Simulation summary

Formula, Case, Functional, Remark, Polar displacement in the film's middle as a share of the bulk's (along the bulk's direction) [%], Polar displacement of the cations relative to the anions in the film's middle (in-plane magnitude) [Å], Polar displacement of the cations relative to the anions in the film's middle (toward the positive face) [Å]
a free-standing (111) film of 4 cation layers cut from polar orthorhombic (Pca21) Hf0.5Zr0.5O2, "polar axis c, Hf and Zr in alternate planes, with 1 × (OH⁻ added on the positive face and H⁺ added on the negative face) per 45 Å² cell", r2SCAN+rVV10, not checked against measurements, 107, 0.248, 0.186
unsupported (001) nanosheet comprising 12 cationic layers of orthorhombic Pca21-HfO2, "polar c axis, 1 O²⁻ moved from the negative face to the positive face per 1×2 surface supercell of 52 Å²", r2SCAN+rVV10, not checked against measurements, 109, 0.003, 0.312
unsupported (111) nanosheet comprising 8 cationic layers of orthorhombic Pca21-ZrO2, "polar along c, each face carrying 4 H2O per 46 Å² surface cell", r2SCAN+rVV10, not checked against measurements, 71, 0.211, 0.059